AlOCl in Pmmn, N_O, sublattice concentration 1/8 by LDA (remark: doubtful: it includes the strain energy of another functional's geometry) => substitution energy E_sub 5.34 eV
Hf3Se5S, As_S in a sheet, sublattice concentration 1/4 by MACE-MPA-0 (machine-learned potential) => substitution energy E_sub 2.23 eV
Ba2HfZrO6 in P4/mmm, Sr_Ba, sublattice concentration 1/6 by PET-OMat-S (machine-learned potential) => substitution energy E_sub 0.09 eV
Hf2Ti2C3N in R-3m, Nb_Ti, sublattice concentration 1/8 by SevenNet-0 (machine-learned potential) => substitution energy E_sub 0.38 eV
In2AsP in P3m1, Zn_In (next to 1 As and 3 P), sublattice concentration 1/18 by r²SCAN => substitution energy E_sub 0.76 eV
zinc-blende InAs in F-43m, Mg substituting for In, 1 in 16 by SevenNet-0 (machine-learned potential) => substitution energy E_sub -0.83 eV
InAlPAs in R3m, Hg_In, sublattice concentration 1/7 by GGA-PBEsol => substitution energy E_sub 1.41 eV
rutile CoF2, In_Co, (001)-oriented, in-plane biaxial strain of -1.6%, 1 of 8 sites doped by GGA-PBEsol => substitution energy E_sub -1.09 eV
AgInTe2 in R-3m, Mg substituting for In, 1 in 7 by r²SCAN => substitution energy E_sub -0.65 eV
Zr4Pd2O in Fd-3m, N substituting for O, 1 in 4 by GGA-PBEsol => substitution energy E_sub 1.32 eV
TiGeSi in Fdd2, Zn_Si, sublattice concentration 1/12 by PET-OMAD-S (machine-learned potential) => substitution energy E_sub 0.89 eV
Bi4Sb2Te9, Pb_Sb in a sheet, sublattice concentration 1/4 by LDA (remark: doubtful: it includes the strain energy of another functional's geometry) => substitution energy E_sub -0.02 eV
HfAu2 in I4/mmm, Nb_Hf, sublattice concentration 1/9 by GGA-PBEsol => substitution energy E_sub 1.59 eV
RbCu4S3 in P4/mmm, La_Rb, sublattice concentration 1/4 by GGA-PBE => substitution energy E_sub -1.44 eV
Be3MgO4 in I-42m, Cu_Mg, sublattice concentration 1/8 by r²SCAN => substitution energy E_sub 4.83 eV
Ga2Al2NP3 in C2, O_N, sublattice concentration 1/4 by GGA-PBE => substitution energy E_sub -1.51 eV
MgZnSn2O6 in R3, Cu_Zn, sublattice concentration 1/4 by revPBE+D3(BJ) (remark: doubtful: it includes the strain energy of another functional's geometry) => substitution energy E_sub 2.48 eV
chalcopyrite CuAlS2, Cd_Cu, sublattice concentration 1/8 by GGA-PBE => substitution energy E_sub 1.67 eV
InGa2Al3P6 in Pm, Zn_Ga (site 2 of 2), sublattice concentration 1/4 by PET-OMAD-S (machine-learned potential) => substitution energy E_sub 0.85 eV
HfWCN in P3m1, F_C, sublattice concentration 1/9 by GGA-PBEsol (remark: doubtful: it includes the strain energy of another functional's geometry) => substitution energy E_sub -0.60 eV
Cd4SeTe3 in Pm, Ga_Cd (site 2 of 4), sublattice concentration 1/16 by r²SCAN => substitution energy E_sub 1.23 eV
HfTeSe in P3m1, Cl_Se, sublattice concentration 1/9 by LDA (remark: doubtful: it includes the strain energy of another functional's geometry) => substitution energy E_sub -0.78 eV
Ga7Te10 in R32, Si substituting for Ga (site 1 of 3), 1 in 14 by SevenNet-l3i5 (machine-learned potential) => substitution energy E_sub 0.79 eV
NiO in R-3m, Cu_Ni, sublattice concentration 1/14 by r²SCAN => substitution energy E_sub 1.44 eV
Ta2TiC3 in P-3m1, S_C (next to 6 Ta), sublattice concentration 1/12 by MACE-MPA-0 (machine-learned potential) => substitution energy E_sub 1.36 eV
HfTiN in Cmmm, Fe_Ti, sublattice concentration 1/8 by GGA-PBEsol => substitution energy E_sub 2.11 eV
t-Se, P_Se, sublattice concentration 1/27 by LDA (remark: doubtful: it relaxed to a cell whose proportions differ from the given one's by over 8%) => substitution energy E_sub 0.43 eV
PdPtGe in P1, Si_Ge (site 1 of 3), sublattice concentration 1/9 by PET-OMAD-S (machine-learned potential) => substitution energy E_sub -0.67 eV
Ga3Al3AsSb5 in P1, Ge_Sb (site 3 of 5), sublattice concentration 1/10 by LDA (remark: doubtful) => substitution energy E_sub 0.61 eV
W3MoSe4Te4 in Pm, Ta_W (next to 4 Se, 2 Te and 2 W), sublattice concentration 1/6 by SevenNet-0 (machine-learned potential) (remark: doubtful: it includes the strain energy of another functional's geometry) => substitution energy E_sub -0.85 eV
Hf2TiN3 in C2/m, Cl_N (site 2 of 2), sublattice concentration 1/15 by optB86b-vdW (remark: doubtful: it includes the strain energy of another functional's geometry) => substitution energy E_sub 4.86 eV
In2Al2N3P in Pmm2, Zn_Al (next to 2 N), sublattice concentration 1/8 by optB88-vdW (remark: doubtful: it includes the strain energy of another functional's geometry) => substitution energy E_sub 1.43 eV